Simulation summary

r²SCAN run on PbS (No. 225), shear displacement of 1/2[110] across the (001) slip plane, d = 2.99 Å between the atomic planes on either side of the cut (remark: not checked against measurements) finished: unstable stacking energy, atoms relaxed only perpendicular to the fault plane = 258 mJ/m², fraction of the full slip at which the generalized stacking fault energy peaks, relaxed only along the normal = 0.5, theoretical shear strength from the maximum slope of the γ-surface slip path, with relaxation only perpendicular to the slip plane = 2.11 GPa
detailed balance with unit sticking on rev-vdW-DF2 run on adsorbed AlCl on Mo(111) (remark: this method missed its lab check on binding energies; some starts fell apart, so it may be short-lived) finished: lg(k_des/s⁻¹) at T = 200 °C = -20.7, lg(k_des/s⁻¹) at T = 300 °C = -14.3, lg(k_des/s⁻¹) at T = 400 °C = -9.9
r2SCAN-D4/SMD//B3LYP-D4 run on aqueous cleavage of the Si-O bond of SiF3-OSi(CH3)3 (a cluster model of a silylated oxide or low-k film) by acid hydrolysis with H3O⁺, associative pathway, 3 additional explicit waters, etchant concentration 1 mol/L (remark: this method missed its lab check; a structure keeps a stray imaginary mode) finished: ΔG(INT3, adduct) vs. separated reactants at 25 °C = 49.7 kJ mol⁻¹
r²SCAN run on amorphous-phase InGaZnO4, O atom (bonded to 2 In, 1 Ga and 1 Zn; 3.29 Å from the defect) at an O vacancy holding two H (charge 0; as two H on metals; the missing O was bonded to 2 In, 1 Ga and 1 Zn; nearest metals Ga at 2.1 Å, In at 2.2 Å, Zn at 2.3 Å, In at 2.5 Å and Zn at 3.2 Å) (remark: not checked against measurements; a learned potential made the glass; with the core hole its sign may differ) finished: ΔEB(O 1s, initial state) with respect to the pristine-film O average = 0.19 eV, O 1s binding energy shift without final-state effects, relative to the same atom in the absence of the defect = -0.03 eV
optB88-vdW//r2SCAN+rVV10 run on TiN(111), with a full layer of O in the places of the next N, and H on one O in three, tricarbonyl(cycloheptatriene)molybdenum adsorbed, 0.93 nm² cell (remark: not checked against measurements) finished: molecular adsorption energy, E(surface + molecule) − E(surface) − E(molecule) = -1.06 eV
r2SCAN+rVV10 run on o-HfO2:Si (Pca2₁, 6.25% of cations) with the dopants filling successive neighbouring cation planes stacked along [010], fully relaxed Hf30Si2O64 supercell, single-domain, x_1 along the long axis and x_3 along P, with P referenced to fluorite (remark: not checked against measurements; uncertain, as one strain is very soft; linear only in small strains) finished: d33 piezoelectric coefficient = -2.8 pm/V, d31 piezoelectric coefficient = -4.6 pm/V, d32 piezoelectric coefficient = -5.2 pm/V, d15 piezoelectric coefficient = -14.4 pm/V, d24 piezoelectric coefficient = 3.7 pm/V
r²SCAN run on monoclinic HfO2 (No. 14), N–Ti defect pair (N_i–Ti_Hf), charge +3, C1 symmetry, atom: the defect's N, with 3 O, 1 Ti and 2 Hf as neighbours (remark: the structure may be metastable in r2SCAN) finished: ωE (stiffest axis, all other atoms clamped) = 876 cm-1, second-highest vibrational wavenumber from the single-atom partial Hessian (all other atoms frozen) = 722 cm-1, single-atom vibrational frequency in the softest direction with all other atoms frozen = 654 cm-1
B2GP-PLYP-D3(BJ)//ωB97X-D3(BJ) run on the gas-phase dissociative electron attachment e⁻ + Sn(OMe)2 → Sn(OMe)⁻ + OCH3 (remark: not checked against measurements) finished: thermochemical threshold at 0 K = 2.70 eV
r²SCAN run on polar orthorhombic (Pca21) ZrO2 with Ti on 6.25% of the cation sites, (111) film at -2% biaxial strain, one quasi-random Zr30Ti2O64 cell (remark: not checked against measurements) finished: unit-cell edge length a = 5.232 Å, b-axis lattice parameter = 5.015 Å, unit-cell parameter c = 5.048 Å
transition-state theory on HSE06-D3(BJ)//r2SCAN+rVV10 run on amorphous Al2O3 film surface with an areal OH density of 7.2/nm², reaction O-H* + SiMe2(nBu)(NMe2) → O-SiMe2(nBu)* + HNMe2 (SiMe2(nBu)(NMe2) = butyl(dimethylamino)dimethylsilane), lateral cell area 2.22 nm², under 10 Pa of gas (remark: r2SCAN+rVV10 missed its lab check on sticking probabilities; a lower path may exist; one patch of a glass that a learned potential made; the slab has a lower form) finished: log10 of the site-normalized net reaction rate in s⁻¹ at 150 °C, with competing channels neglected = -1.1, log10 of the site-normalized net reaction rate in s⁻¹ at 250 °C, with competing channels neglected = -1.8, log10 of the site-normalized net reaction rate in s⁻¹ at 350 °C, with competing channels neglected = -2.2, log10 of the site-normalized net reaction rate in s⁻¹ at 450 °C, with competing channels neglected = -2.6
r2SCAN on r2SCAN+rVV10 geometries run on Si in place of Zr at the 180° domain wall on (010) in polar orthorhombic (Pca21) ZrO2, with the tetragonal pattern kept and the polar layers in register, charge 0, defect at (0, 0, 0) of the non-polar parent's cell, one defect per 54 Å² of wall, wall moving with oxygen staying in its cation tetrahedron (remark: not checked against measurements; the defect partly reverses its neighbours; the wall slides freely from some places) finished: overall energy barrier for the domain wall to pass the defect, easier direction = 0.876 eV, largest overall uphill energy for the domain wall to get past the defect, harder of the two directions = 0.876 eV
r²SCAN run on La7Ni16 (No. 121), r2SCAN-relaxed structure finished: average Fermi velocity = 1.90 ×10⁵ m/s
rev-vdW-DF2//r2SCAN+rVV10 run on RuAl (110) surface, bare before adsorption, with 16.0 × 10¹⁴ F atoms/cm² adsorbed, removal of one surface atom as Ru(g), 1.00 nm^2 surface supercell (remark: not checked against measurements; a rebuilt layer, which a real surface needn't reach; an upper bound; r2SCAN+rVV10's magnetism here may be an artefact) finished: energy of removal at the most favourable site found, using surface ligands where any are needed = 7.07 eV
r2SCAN+rVV10 run on the 180° domain wall on (11-20) in wurtzite Al0.583Ga0.417N, the armchair inversion boundary, one random arrangement of 240 sites finished: ⟨d(Al)⟩ in the domain interior = 1.891 Å, ⟨d(Ga)⟩ in the domain interior = 1.942 Å, avg. Al bond length, DW region = 1.884 Å, avg. Ga bond length, DW region = 1.937 Å
r2SCAN+rVV10 run on Ge(100) (clean, p(2×2), buckled dimers), etch step ClF3(g) → ClF2 (on 1 Ge) + F (on 1 Ge) (ClF3 breaking its Cl-F bond), supercell cross-section 1.28 nm² (remark: its k-points omit Γ, so the gap may be too wide) finished: position of the slab's highest filled level prior to reaction, with the vacuum level set to zero = -4.99 eV, E_LUMO (slab, before reaction, vs. vacuum) = -4.58 eV
r2SCAN+rVV10 run on (2×1)-reconstructed Si0.5Ge0.5(100) with each dimer atom capped by one H, reaction Ge-H* + GeH4 → Ge-GeH3* + H2, simulation cell cross-section 1.22 nm² (remark: not checked against measurements; one random arrangement of the alloy) finished: ΔE, separated reactants → adsorbed products = -0.42 eV, reaction energy including product desorption, relative to the separated reactants = -0.41 eV, product desorption energy = 0.01 eV